Formula  Symmetry  System  Method  Nearest-neighbour distance d_NN of Mn (neighbour: Se), charge +2 [Å]  Nearest-neighbour distance d_NN of Mn (neighbour: Zn), charge +1 [Å]
zinc-blende ZnSe  F-43m  interstitial Mn  DFT (r2SCAN)  2.49  2.42